crystal, space group, case, functional, main component V_zz of the iodine EFG tensor [10²¹ V/m²], field-gradient asymmetry (V_xx − V_yy)/V_zz at the I nucleus, magnitude of e²Qq/h for ¹²⁷I [MHz], highest ¹²⁷I NQR frequency [MHz]
LaGeI, P-3m1, element: I, r2SCAN+rVV10, 0.75, 0.00, 12.6, 3.80